DFT results

Calculations on CsYV₂O₆ [P4/mmm] with PBE yield a near-Fermi-level density of states (DOS, window half-width ≈ 0.2 eV) of 0.410 states/eV per atom, a spin polarisation of the electronic states near the Fermi level of 85.91 % and a maximum atom-resolved spin moment of 0.987 μB.
Calculations on SbAlP₂ [R3m] with PBE+D3 yield a near-Fermi-level density of states (DOS, window half-width ≈ 0.2 eV) of 0.146 states/eV per atom.
With vdW-DF-C09, we obtain for CuCdPI [Pmm2] (at 1 gigapascals) a near-Fermi-level density of states (DOS, window half-width ≈ 0.2 eV) of 0.419 states/eV per atom and a mean magnitude of the group velocity on the Fermi surface of 4.445 10⁵ m/s.
Calculations on NiAs-type NiBi [P6₃/mmc] (uniaxially strained by +2% along [0001]) with PBEsol yield a near-Fermi-level density of states (DOS, window half-width ≈ 0.2 eV) of 0.632 states/eV per atom, a mean magnitude of the group velocity on the Fermi surface of 6.309 10⁵ m/s, a strain energy of 2.010 meV/atom and an axial stress under uniaxial loading (tensile positive) of 1.641 GPa.
Calculations on Fe₂PBr [R-3m] (at 3 gigapascals) with PBEsol (remark: doubtful) yield a near-Fermi-level density of states (DOS, window half-width ≈ 0.2 eV) of 0.515 states/eV per atom and a spin polarisation of the electronic states near the Fermi level of -63.65 %.
With PBE, we obtain for Ti3VSi4 [Pm] (at 5 GPa) a near-Fermi-level density of states (DOS, window half-width ≈ 0.2 eV) of 0.534 states/eV per atom.
Calculations on PdPtNi₂Si₄ [Pm] (uniaxially strained by +3% along [010]) with PBEsol yield a near-Fermi-level density of states (DOS, window half-width ≈ 0.2 eV) of 0.243 states/eV per atom, a strain energy of 3.854 meV/atom and an axial stress under uniaxial loading (tensile positive) of 3.189 GPa.
With rSCAN, we obtain for TiAl [P4/nmm] a near-Fermi-level density of states (DOS, window half-width ≈ 0.2 eV) of 0.900 states/eV per atom and a mean magnitude of the group velocity on the Fermi surface of 2.653 10⁵ m/s.
With PBE, we obtain for TiVO₄ [Cmmm] (+1% equibiaxial strain in (001)) (remark: doubtful: the average over energy may be far from the value at the Fermi level itself, and can even change the other way) a near-Fermi-level density of states (DOS, window half-width ≈ 0.2 eV) of 0.462 states/eV per atom.
With revPBE+D3, we obtain for InGaNSb [R3m] a near-Fermi-level density of states (DOS, window half-width ≈ 0.2 eV) of 0.236 states/eV per atom and a mean magnitude of the group velocity on the Fermi surface of 4.322 10⁵ m/s.
Calculations on MnP-type NiSi [Pnma] (at 4 gigapascals) with PBEsol yield a near-Fermi-level density of states (DOS, window half-width ≈ 0.2 eV) of 0.232 states/eV per atom.
Calculations on a 2D sheet of PdTaNbS₆ (under an in-plane biaxial strain of +2%) with PW91 yield a near-Fermi-level density of states (DOS, window half-width ≈ 0.2 eV) of 0.121 states/eV per atom, a strain energy of 8.781 meV/atom and a mean in-plane 2D stress (positive = tensile) of 2.035 N/m.
Calculations on Ta₃Ge₅ [P4/mmm] with MS2 yield a near-Fermi-level density of states (DOS, window half-width ≈ 0.2 eV) of 0.773 states/eV per atom.
Calculations on HfZr₄N₅ [R-3m] (-1% equibiaxial strain in (0001)) with LDA yield a near-Fermi-level density of states (DOS, window half-width ≈ 0.2 eV) of 0.339 states/eV per atom.
Calculations on NbMo₂ [P-3m1] (+2.4% equibiaxial strain in (0001)) with PBEsol yield a near-Fermi-level density of states (DOS, window half-width ≈ 0.2 eV) of 0.563 states/eV per atom and a mean in-plane normal stress in the tension-positive convention of 7.365 GPa.
With WC, we obtain for SrSc₂PbO₆ [P4/mmm] a near-Fermi-level density of states (DOS, window half-width ≈ 0.2 eV) of 0.970 states/eV per atom.
Calculations on Ba₂BiVO₆ [P4/mmm] with r²SCAN yield a near-Fermi-level density of states (DOS, window half-width ≈ 0.2 eV) of 0.167 states/eV per atom, a spin polarisation of the electronic states near the Fermi level of 63.66 % and a maximum atom-resolved spin moment of 0.639 μB.
With PBE, we obtain for TaMoC₂ [P-3m1] (at the lattice parameters of TaNbC₂) a near-Fermi-level density of states (DOS, window half-width ≈ 0.2 eV) of 0.620 states/eV per atom, a mean magnitude of the group velocity on the Fermi surface of 3.338 10⁵ m/s, a directionally averaged bare plasma frequency of 4.415 eV, a Drude ħω_p (ab-plane component) of 4.001 eV, a c-axis Drude plasma frequency of 5.143 eV and an orientation-averaged ρλ product of 10.37 10⁻¹⁶ Ω m².
Calculations on LiPt₄Au₂Cd [Pmmm] (-1.2% equibiaxial strain in (001)) with WC yield a near-Fermi-level density of states (DOS, window half-width ≈ 0.2 eV) of 0.494 states/eV per atom.
Calculations on Ga₄PbSi [R3m] (uniaxially strained by -1% along [0001]) with TPSS yield a near-Fermi-level density of states (DOS, window half-width ≈ 0.2 eV) of 0.417 states/eV per atom.
Calculations on Al [Fm-3m] (at 1.5 gigapascals) with PBE+D3 yield a near-Fermi-level density of states (DOS, window half-width ≈ 0.2 eV) of 0.364 states/eV per atom and a mean magnitude of the group velocity on the Fermi surface of 15.02 10⁵ m/s.
Calculations on LiCaAgAl [F-43m] with PBE yield a near-Fermi-level density of states (DOS, window half-width ≈ 0.2 eV) of 0.568 states/eV per atom, a mean magnitude of the group velocity on the Fermi surface of 4.705 10⁵ m/s, an arithmetic mean of the Voigt and Reuss shear moduli of 11.13 GPa, a Young's modulus (Voigt–Reuss–Hill average) of 30.69 GPa, an elastic constant C11 of 54.12 GPa and an elastic constant C12 of 36.20 GPa.
With PBEsol, we obtain for Ba₂PrSbO₆ [Fm-3m] (+1.6% equibiaxial strain in (110)) (remark: doubtful: the average over energy may be far from the value at the Fermi level itself, and can even change the other way) a near-Fermi-level density of states (DOS, window half-width ≈ 0.2 eV) of 0.576 states/eV per atom.
With BLYP, we obtain for alpha-Sn [Fd-3m] a near-Fermi-level density of states (DOS, window half-width ≈ 0.2 eV) of 0.129 states/eV per atom, an arithmetic mean of the Voigt and Reuss shear moduli of 17.34 GPa, a Young's modulus (Voigt–Reuss–Hill average) of 43.05 GPa, an elastic constant C44 of 21.56 GPa, a polycrystalline transverse sound velocity of 1.875 km/s and a Debye temperature (elastic) of 181.1 K. When it is measured, the C44 is 36.2 GPa (semiconducting form) and the Debye temperature is 210 K (gray, calorimetric, low-temperature limit). When Sn (I41/amd) is measured, the transverse speed of sound is 1670 m/s (298 K, rolled). When Sn (β, I41/amd) is measured, the shear modulus is 18.4 GPa (293 K) and the Young's modulus is 50 GPa (298 K).